Computed values

[PBEsol] CuCoRhF₆ (copper cobalt rhodium fluoride) in P312, magnetic ordering: UUD: average nearest-neighbor distance ⟨dNN⟩ = 2.034 angstrom
[HSE06] Cs₂Sr₂PAs in P4mm, (001) in-plane biaxial strain of -2.25%, no out-of-plane cell relaxation: average nearest-neighbor distance ⟨dNN⟩ = 3.219 angstrom, shortest Cs–neighbor distance in the first coordination shell = 3.534 angstrom, longest Cs–X distance (X = first-shell neighbor) = 3.554 angstrom